Crystal  Case  Method  Remark  Result
an O vacancy with added H near the interface of amorphous La2O3 on amorphous SiO2  0.5 Å into the amorphous La2O3 from interface 1  r2SCAN  one site in one model; a metastable level in HSE06; the glass itself may hold the carrier; the passivant doesn't stay bonded at the defect; a nearby site is lower; a lower state of another sort isn't counted; includes a wider rearrangement of the stack; an unsure charge correction; the same calculation in HSE06 missed its lab check  +3/+2 trap level above the valence band edge of amorphous La$_{2}$O$_{3}$ 0.92 eV
near-interface oxygen vacancy in a-La$_{2}$O$_{3}$/a-HfO$_{2}$  0.4 Å into the amorphous HfO2 from interface 2, at a site bonded to 3 Hf + 1 La  r2SCAN  one site in one model; the glass itself may hold the carrier; not converged with the cell's size; the same calculation in HSE06 missed its lab check  -1/-2 trap level above the valence band edge of amorphous La$_{2}$O$_{3}$ 3.61 eV